Computed values

HSE06-D3(BJ)//r2SCAN+rVV10 predicts that the reaction In(CH3)3(g) → In(CH3)2* + CH3* (dissociative adsorption) at the two atoms of one dimer (bare As and bare As) on clean AlAs(001)-c(4×4)β (the dimer is the middle one of its block, 1.28 nm² cell) (remark: r2SCAN+rVV10 missed its lab check on barriers; other bonds change too; the saddle covers only part of the step) has a ΔE‡ relative to the adsorbed reactants of 1.02 eV and an ETS relative to the separated reactants of 0.26 eV.

PBEsol on HSE06 geometries predicts that a Be-on-In substitution in c-In2O3 (charge +1, spin 1, on the In site with 6 O at a mean 2.19 Å, about C1 symmetry, nucleus: In with 6 O at 2.14 to 2.32 Å, 2.14 Å from the atom with the most spin) (remark: a lower, rearranged state exists; the isotropic part lacks core polarization) has a ¹¹⁵In isotropic hyperfine constant of -63.9 MHz and a ¹¹⁵In dipolar hyperfine coupling T (A∥ = A_iso + 2T) of -1.06 MHz.

r²SCAN gives an O atom (bonded to 1 In and 2 Zn; 3.25 Å from the defect) at an O vacancy (charge +2; the missing O was bonded to 3 In and 1 Zn; nearest metals In at 2.3 Å, In at 2.4 Å, In at 2.7 Å, Zn at 2.8 Å and Zn at 3.2 Å) in amorphous In-Zn mixed oxide with a molar In-to-Zn ratio of 1:5 (remark: not checked against measurements; a learned potential made the glass; without the cell's charged background, about 0.2 eV higher per unit of positive charge; with the core hole its sign may differ) an initial-state contribution to the O 1s binding energy shift from the average over O atoms in the defect-free film of -0.09 eV and an initial-state chemical shift of the O 1s XPS binding energy from the same atom's defect-free value of 0.11 eV.

RPBE ΔSCF on r2SCAN+rVV10 geometries gives a Si atom (in H3NSi3; bonded to H and N, and to 3 Pt of the surface; one of 3 alike) of reacted trisilylamine (split into H3NSi3 (on Pt) and 6 × H (on Pt)) on pristine platinum (111) substrate (adsorbed at a surface density of 0.94 × 10¹⁴ per cm²) (remark: not checked against measurements; other products may be lower) a ΔBE(Si 2p3/2) vs. Si bonded to 3 H and N in SiH3(NSi2H6)(g) (adsorbate-free surface work function added) of -1.39 eV.

transition-state theory on HSE06-D3(BJ)//r2SCAN+rVV10 gives the reaction O-H* + SiH3Me → O-SiH2Me* + H2 (first ligand exchange) on hydroxylated α-Al2O3(0001), with 15.3 bridging OH per nm² (1.37 nm² cell) (remark: r2SCAN+rVV10 missed its lab check on barriers; a higher saddle may lie on the way) a log10 of the first-order rate constant in s⁻¹ for barrier crossing from the adsorbed state at 300 °C of 0.9 and a log10 of the first-order rate constant in s⁻¹ for barrier crossing from the adsorbed state at 400 °C of 2.4.

TASK on r2SCAN geometries gives GaN (P63mc) with Cl on 2.78% of the N sites (1.2×10²¹ cm⁻³) (periodic array of neutral dopants, at the undoped r2SCAN lattice, no spin-orbit coupling) (remark: not checked against measurements) a rigid-band Fermi level above the CBM of the pristine host at the same electron density of 1.806 eV and a rigid-band density of states at the Fermi level of the undoped host at the same electron concentration of 3.2e+21 per eV per cm³.

PBEsol on r2SCAN geometries predicts that Cd diffusion via vacancies in TiN (#225) (substituting for N, as a complex with a vacant N site) (remark: not checked against measurements; activation energies built on it missed their lab check) has an Em (3D) of 3.24 eV and an E_saddle,max (solute hops) − E_min (solute–vacancy pair) of 1.78 eV.

DD-r2SCAN gives a F-on-C substitution complexed with a Mg-on-Si substitution in 4H-SiC (most favourable atomic arrangement for each defect charge) (remark: not checked against measurements) a V_rel (q = +1, EF = VBM) of 8.9 Å³, a relaxation volume at charge +1, Fermi level at the bottom of the conduction band of 9.4 Å³, a rate of change of the formation energy with equibiaxial tensile strain in (001), charge +1, Fermi level at the top of the valence band of -263 meV/%, a rate of change of the formation energy with uniaxial-stress tensile strain along [100], q = +1, Fermi energy at the valence band edge, lowest value over orientations of -137 meV/% and a max. dE_f/dε over orientations (uniaxial stress ∥ [100], tensile ε > 0, q = +1, EF = E_VBM) of -86 meV/%.

HSE06 gives a C-on-O substitution complexed with a La-on-Hf substitution in ordered Hf0.5Zr0.5O2 (#7) (ferroelectric orthorhombic phase with alternating (001) planes of Hf and Zr, q = 0, S = 1/2, at the O site neighboring 2 Hf and 2 Zr at 2.19 Å on average, near-C1 symmetry) (remark: this charge is never the stable one) an integrated spin density summed over all C sites of 0.59 electrons, an integrated spin density summed over all Hf sites of 0.03 electrons, an integrated spin density summed over all La sites of 0.02 electrons, an integrated spin density summed over all O sites of 0.28 electrons and an integrated spin density summed over all Zr sites of 0.09 electrons.

RPBE on rescaled PBEsol geometries predicts that the solute Cu on the (111) surface of Co (Fm-3m) (unreconstructed, with the B step (close-packed, with a triangular microfacet), on the vicinal (332) surface with terraces 11.3 Å wide, one Cu per 7.3 Å of step, with Cu in place of a top-layer Co atom in the terrace's middle) has a μ(Cu) of 0.1 μB.

r2SCAN molecular dynamics gives a recoiling Sb atom in Sb2Te3 (tetradymite structure, bonded to 6 Te, 140-atom cell at 0 K, at r2SCAN+rVV10's lattice, kicked along [-1 0.39 0.61 0.14], 19° from pointing at a bonded neighbour, on a line that passes 1.0 Å from the Te atom 2.8 Å ahead) a maximum PKA displacement at a recoil energy of 6.91 eV of 1.37 Å, a maximum PKA displacement at a recoil energy of 8.29 eV of 1.60 Å, a maximum PKA displacement at a recoil energy of 9.95 eV of 1.92 Å, a maximum PKA displacement at a recoil energy of 11.9 eV of 2.30 Å, a maximum PKA displacement at a recoil energy of 14.3 eV of 3.22 Å and a maximum PKA displacement at a recoil energy of 17.2 eV of 3.80 Å.

r2SCAN with a full core hole gives an O atom (neighbours Ga at 1.82 Å (which has 4 O), Ga at 1.91 Å (5 O), Ga at 2.01 Å (6 O)) in amorphous Ga-Zn mixed oxide with a molar Ga-to-Zn ratio of 5:1 (defect-free, melt-quenched sample 7, broadened by 1 eV, energy scale aligned to the experimental peak of ZnO) (remark: such values missed their lab check; a learned potential made the glass) an oxygen K-edge XAS onset (0.25 Mb cross-section threshold) of 532.93 eV, a centroid energy of the O K-edge absorption spectrum between 528 and 548 eV of 539.04 eV, a 1st peak energy in O K-XANES (of 2 peaks) of 534.6 eV and an absorption peak position E_peak at the O K edge (peak 2 of 2) of 538.9 eV.

r2SCAN on r2SCAN+rVV10 geometries predicts that an O atom (in C6H15O3Si; bonded to C and Si; one of 2 alike) of reacted Si(OEt)4 (split into C6H15O3Si (on Hf and O) and C2H5O (on Hf)) on fluorinated (001)-oriented m-HfO2 slab with 7.6 bridge-bonded F atoms per nm² (adsorbed at a surface density of 0.95 × 10¹⁴ per cm²) (remark: one of several forms of this termination; the surface is metastable, as it has a lower form; other products may be lower) has a Bader charge on O in the ground state of -1.40 e, a net Bader charge of the core-ionized oxygen atom, core-hole charge included of -0.78 e, a core-hole-induced increase in the adsorbate's Bader electron count (overestimates CT) of 0.13 and a range of initial-state O 1s core-level shifts among like atoms (max − min) of 0.10 eV.

LAK on r2SCAN geometries gives an O atom (bonded to 3 Ga; 3.85 Å from the defect) at interstitial H (charge +1; as a hydroxyl; nearest metals Ga at 2.5 Å, Ga at 2.5 Å, Ga at 2.7 Å, Ga at 2.9 Å and Ga at 3.1 Å) in amorphous form of Ga2O3 (remark: such values missed their lab check; a learned potential made the glass) a ¹⁷O quadrupolar coupling constant C_Q of 6.10 MHz.

transition-state theory on r2SCAN+rVV10 predicts that the reaction CH3(g) + H* → CH4(g) (abstraction by a radical) at a surface Ge atom next to Si on 2×1-reconstructed silicon (001) surface passivated with hydrogen (cell area 2.36 nm²) (remark: this method missed its lab check on barriers) has a base-10 logarithm of the forward reaction rate (s⁻¹ per vacant site) for the gaseous reactant at 1 Torr and 400 °C of 4.5, a base-10 logarithm of the forward reaction rate (s⁻¹ per vacant site) for the gaseous reactant at 1 Torr and 600 °C of 4.5, a base-10 logarithm of the forward reaction rate (s⁻¹ per vacant site) for the gaseous reactant at 1 Torr and 800 °C of 4.6 and a base-10 logarithm of the forward reaction rate (s⁻¹ per vacant site) for the gaseous reactant at 1 Torr and 1000 °C of 4.7.

transition-state theory with Eckart tunneling on ωB97M-V//ωB97X-D3(BJ) predicts that the gas-phase reaction NbH2F3 + H2 → NbH3F2 + HF (remark: this method missed its lab check on rates) has a log10 per-collision reaction probability (HPL, 100 °C) of -20.1, a log10 per-collision reaction probability (HPL, 200 °C) of -16.6, a log10 per-collision reaction probability (HPL, 300 °C) of -14.3 and a log10 per-collision reaction probability (HPL, 400 °C) of -12.7.

LAK on r2SCAN geometries gives an O atom (bonded to 3 Ga; 2.47 Å from the defect) at interstitial H (charge -1; as H on metal; nearest metals Ga at 1.6 Å, Zn at 1.8 Å, Ga at 2.9 Å, Ga at 3.2 Å and Zn at 3.2 Å) in amorphous Ga-Zn mixed oxide with a molar Ga-to-Zn ratio of 2:1 (remark: such values missed their lab check; a learned potential made the glass; usually not the lowest form at this charge) a ¹⁷O quadrupolar coupling constant C_Q of -4.33 MHz.

HSE06-D3(BJ)//r2SCAN+rVV10 predicts that the etch reaction SnF4(s) + 2 HBr(g) → SnF2Br2(g) + 2 HF(g) of bulk SnF4 (I4/mmm) (remark: only r2SCAN+rVV10 has a lab check's verdict) has an energy of the overall reaction per atom removed of 0.38 eV.

rev-vdW-DF2 gives an ordered monolayer of the alcohol C10H5F17O (R-OH → RO* + ½ H2, R = 1H,1H,2H,2H-perfluorodecyl) on pristine (111) facet of Ir (packing density 2.24 molecules/nm², 1 per supercell) (remark: this kind of calculation missed its lab check; such tilts were far too large) a chain tilt angle from the surface normal of 57 degrees.

r²SCAN predicts that an O atom (bonded to 4 Zn; 2.92 Å from the defect) at an O vacancy holding one H (charge -1; as H on metal; the missing O was bonded to 3 In and 2 Zn; nearest metals In at 1.8 Å, Zn at 2.1 Å, In at 2.3 Å, In at 2.8 Å and Zn at 2.9 Å) in amorphous In-Zn mixed oxide with a molar In-to-Zn ratio of 1:2 (remark: such values missed their lab check; a learned potential made the glass; it may ionize in a larger cell; metals trap two of the electrons, and in HSE06 such forms are almost never as stable as charge +1) has a ¹⁷O quadrupolar coupling constant C_Q of 2.95 MHz and an asymmetry parameter η of the electric field gradient tensor of 0.33.

r2SCAN+rVV10 predicts that the etch step (*Si)2(*SiCl)SiCl + Cl(g) → (*Si)2SiCl2 + *SiCl• (Cl• breaking the Si-Si dimer bond; biaxially strained by -2%) on Cl-terminated Si(100)-(2×1), one Cl per dimer atom (1.14 nm² supercell) (remark: the saddle may be that of another motion; without the halogen atom's spin-orbit coupling) has a ZPVE correction to the saddle-point energy relative to isolated reactants of 0.01 eV.

G0W0@ωB97X-D3(BJ)//ωB97X-D3(BJ) gives gaseous SiMe2(NC4H8) (name: dimethyl(pyrrolidino)silicon) (remark: not checked against measurements) a negative of the energy of occupied level 1 relative to vacuum, counted from the highest, degenerate levels grouped of 6.7 eV, a negative of the energy of occupied level 2 relative to vacuum, counted from the highest, degenerate levels grouped of 8.7 eV, a negative of the energy of occupied level 3 relative to vacuum, counted from the highest, degenerate levels grouped of 9.4 eV, a negative of the energy of occupied level 4 relative to vacuum, counted from the highest, degenerate levels grouped of 10.8 eV, a negative of the energy of occupied level 5 relative to vacuum, counted from the highest, degenerate levels grouped of 11.0 eV and a negative of the energy of occupied level 6 relative to vacuum, counted from the highest, degenerate levels grouped of 11.7 eV.

r2SCAN on r2SCAN+rVV10 geometries gives a C atom (bonded to H, N and C; one of 2 alike) of intact adsorbed pyridine on amorphous Si3N4 terminated with 4.3 F and 4.3 NH per nm² (adsorbed at a surface density of 0.86 × 10¹⁴ per cm²) (remark: one small patch, and a learned potential made the glass; the surface is metastable, as it has a lower form; less sure, as electrons probably drifted into a level that the hole pulls down) a net Bader charge of the core-ionized carbon atom, core-hole charge included of -0.71 e and a core-hole-induced increase in the adsorbate's Bader electron count (overestimates CT) of 0.17.

rev-vdW-DF2 gives an ordered monolayer of the alcohol C8H18O (R-OH → RO* + H*, R = octyl, H* on a surface anion) on bare m-ZrO2(001) surface (packing density 2.48 molecules/nm², 2 per supercell) a no. of gauche bonds in tails of 0 per cell, an average number of molecule–surface bonds of 2 per molecule and an average length of the bonds between the molecule's oxygen and surface zirconium of 2.17 Å.

HISS predicts that a vanadium-on-La substitution in A-type La2O3 (net spin moment: 1 μB for charge +1, 2 μB for charge 0) (remark: such values missed their lab check) has a photon energy of vertical emission on electron capture at charge +1, if radiative of 1.17 eV and a vertical optical ionization energy, electron to the conduction band, initial charge state 0 of 4.27 eV.

r²SCAN predicts that Zr diffusion via vacancies in MoSi2 (#139) (substituting for Mo, as a complex with a vacant Mo site) has a net Bader charge of the Zr atom in the transition state of 1.17 e, a Zr magnetic moment at the saddle point of 0 μB, a relaxation volume at the saddle point of 14.8 Å³, a minimum Zr-Si distance at the transition state of 2.56 Å and a minimum Zr-Mo distance at the transition state of 3.22 Å.

optB88-vdW//rev-vdW-DF2 gives splitting of chemisorbed CH2CHC into adsorbed CHCHC and a hydrogen adatom on Si-terminated Mo5Si3(110) (remark: not checked against measurements) a reaction energy at infinite separation of the adsorbed species of 0.23 eV.

TASK on r2SCAN+rVV10 geometries gives t-KNbO3(001) (space group P4mm) between Rh-terminated RhAl(001) electrodes in short circuit (16-cation-plane film, NbO2-terminated at the bottom and KO-terminated at the top, RhAl (CsCl type) strained to the film in-plane lattice, sharp interfaces, single domain, polarization up, toward the top electrode) (remark: the same calculation in HSE06 missed its lab check; the electrode is strained by up to 5.6%; sensitive to the k-mesh; carriers spilled into the film in r2SCAN+rVV10, so barriers and fields reflect a pinned band edge, not the interface) an n-type Schottky barrier with polarisation pointing away from the interface of 0.09 eV, an n-type Schottky barrier with polarisation pointing towards the interface of -0.24 eV, a p-type SBH (polarization away from the interface) of 2.35 eV and a hole barrier height for polarization directed toward the interface of 2.68 eV.

r2SCAN-D4/SMD//B3LYP-D4 predicts that the aqueous cleavage of the Ge-Si bond of Ge(OH)-Si at a corner of a ten-atom cage cut from silicon and capped with H, as on a (111) face, with Si elsewhere (a cluster model of SiGe) by F⁻ (plus 3 explicit H2O, etchant conc. 1 M, proceeding associatively on a path other than the lowest found) (remark: this method missed its lab check; ωB97M-V's barriers for Ge and SiGe are far above those from measured etch rates) has a free energy of activation ΔG_act (25 °C, max. rise from reactants or any prior minimum) of 133.2 kJ mol⁻¹.

rev-vdW-DF2 predicts that the reaction TaBr5* → TaBr4* + Br* on Si-terminated TaSi2(10-12) precovered with 7.9 Cl per nm² (1.53 nm² cell) (remark: this method missed its lab check on clean surfaces' barriers; the surface itself rearranges; counts from the reactant's rearranged layer; the top may be too high, as its layer is in a higher form than the reactant's; may include a further rebuilding of the surface; the clean surface was searched harder than the layer; it binds differently on the clean surface) has a ΔETS relative to the clean surface (gas-phase reference for both) of 2.69 eV.

r2SCAN+rVV10//rev-vdW-DF2 gives Ni(iPr-dad)2 adsorbed on Ni/Si-terminated NiSi(111) precovered with 2.6 H per nm² (1.54 nm² cell, iPr-dad: 1,4-diisopropyl-1,4-diazabutadiene) (remark: the same calculation in rev-vdW-DF2 missed its lab check on clean surfaces; it binds differently on the clean surface) a weakening of adsorption relative to the clean surface (positive if weaker) of 0.65 eV.

r2SCAN on HSE06 geometries gives a N-on-B antisite defect complexed with a B vacancy defect in h-BN (#194) (at the measured lattice, charge 0, spin 1/2, about Cs symmetry, nucleus: N with 3 N at 1.23 to 1.39 Å, part of the defect, 3.92 Å from the atom with the most spin) (remark: in a test radical the isotropic part was over 25% off the all-electron value) an isotropic part of the nitrogen-14 hyperfine tensor of -0.81 MHz and a dipolar hyperfine coupling T of ¹⁴N (A∥ = A_iso + 2T) of 0.23 MHz.